* single F atom inserted into amorphous WSi2, strongest binding site per cell, averaged across cells: r2SCAN meta-GGA (remark: a most stable site has a host atom moved to another place, and a lower one may have been missed; a learned potential made the glass) distance from F to the nearest host atom 1.68 Å, coordination number of F 1.3
* single F atom inserted into amorphous Ru50Ta50, strongest binding site per cell, averaged across cells: r2SCAN meta-GGA (remark: a learned potential made the glass) distance from F to the nearest host atom 2.12 Å, coordination number of F 4.3
* single F atom inserted into amorphous Ti35Al15N50, strongest binding site per cell, averaged across cells: r2SCAN meta-GGA (remark: a most stable site has a host atom moved to another place, and a lower one may have been missed; a learned potential made the glass) distance from F to the nearest host atom 1.82 Å, coordination number of F 3